Simulation summary

When a Pt-on-Ga substitution in GaAs (charge -2, spin 1/2, about Cs symmetry, nucleus: As with 4 Ga at 2.45 to 2.48 Å, 6.26 Å from the atom with the most spin, mean of 2 alike) is calculated with r2SCAN on HSE06 geometries, the quadrupole coupling eQVzz/h of ⁷⁵As is -10.7 MHz and the net spin on the atom (in its Voronoi cell) is 0.024 electrons.